OFR2 run on Co8Fe4SiGe3 (Pm-3m) (remark: doubtful: it includes the strain energy of another functional's geometry) finished: energy of formation = -0.23 eV per atom
PBEsol run on monoclinic Zn4SiGe3O12 (Cm, #8) finished: energy of formation = -1.78 eV per atom
r2SCAN+rVV10 run on hexagonal Ti3Co2Ga3 (P-62m, #189) finished: energy of formation = -0.49 eV per atom
PET-OMat-S (machine-learned potential) run on Ta3VIr2Co4 (Amm2) finished: energy of formation = -0.33 eV per atom
HSE06 run on CrMoB (P4/nbm) (remark: doubtful: it includes the strain energy of another functional's geometry) finished: energy of formation = 0.04 eV per atom
OFR2 run on tetragonal La4Al3O10 (I4/mmm, #139) (remark: doubtful: it includes the strain energy of another functional's geometry) finished: energy of formation = -3.37 eV per atom
PBEsol run on cubic tungsten dioxide (Fm-3m, #225) finished: energy of formation = -1.49 eV per atom [lab value: WO2 (P21/c): formation enthalpy = -589.9 kJ/mol, or -2.038 eV/atom (298 K)]
HSE06 run on orthorhombic YRuSn2 (Cmcm, #63) (remark: doubtful: it includes the strain energy of another functional's geometry) finished: energy of formation = -0.66 eV per atom
r2SCAN+rVV10 run on hexagonal ZrNi2Sn (P63/mmc, #194) (remark: doubtful: it includes the strain energy of another functional's geometry) finished: energy of formation = -0.55 eV per atom
PBEsol run on Fe2P-type Pt2Ge finished: energy of formation = -0.38 eV per atom
PBEsol run on orthorhombic Sc4BiTeS2 (Pmmm, #47) finished: energy of formation = -1.27 eV per atom
r²SCAN run on monoclinic Cu3Pd3In2SnSb (Pm, #6) finished: energy of formation = -0.23 eV per atom
PET-MAD-S 1.6 (machine-learned potential) run on trigonal LiBaAlF6 (P312, #149) finished: energy of formation = -3.88 eV per atom
HSE06 run on orthorhombic MgCo2O3 (Immm, #71) (remark: not the ground state; doubtful: it includes the strain energy of another functional's geometry) finished: energy of formation = -1.93 eV per atom
MS1 run on monoclinic Zr2TaTe6 (C2/m, #12) (remark: doubtful: it includes the strain energy of another functional's geometry) finished: energy of formation = -0.69 eV per atom
vdW-DF3-opt2 run on hexagonal PdWP2 (P63/mmc, #194) (remark: doubtful: it includes the strain energy of another functional's geometry) finished: energy of formation = -0.39 eV per atom